formula & space group & functional & largest harvesting figure [GPa] \\
\hline
ordered AgBSe$_{0.5}$S$_{1.5}$ & C2 & r2SCAN & 2.0 \\
monoclinic CuScAs2O7 & #5 & r2SCAN & 23.3 \\
HfBi$_{2}$CaO$_{6}$ & R3 & r2SCAN & 80.2 \\
VMn$_{2}$O$_{9}$ & P2$_{1}$ & r2SCAN+U+rVV10 and HSE06 & 0.42 \\
Se$_{2}$F & P1 & r2SCAN+rVV10 and r2SCAN & 1.7 \\
Ge$_{2}$Ta$_{2}$O$_{12}$S & Cc & r2SCAN & 1.4 \\
Bi(TeO3)F & Pca21 & r2SCAN & 5.9 \\
InB$_{3}$O$_{6}$ & C2 & r2SCAN & 31.7 \\
TiZr$_{2}$Pb$_{3}$O$_{9}$ & Cm & r2SCAN & 82.3 \\
Zr$_{3}$SiO$_{8}$ & I$\bar{4}$2m & r2SCAN & 162 \\